First-principles data

r2SCAN+rVV10 run on Ag3Br2Cl4 [C2/m] finished: formation energy relative to the convex hull = 95 meV atom⁻¹, E_coh = 2.39 eV per atom, crystal density = 4.57 g/cm³
r2SCAN+U run on Rh2NiSr3O9 [P-3m1] finished: elastic constant C11 = 260 GPa, elastic constant C12 = 112 GPa, elastic constant C13 = 109 GPa, elastic constant C33 = 266 GPa, elastic constant C44 = 74.0 GPa, elastic constant C14 = 3.2 GPa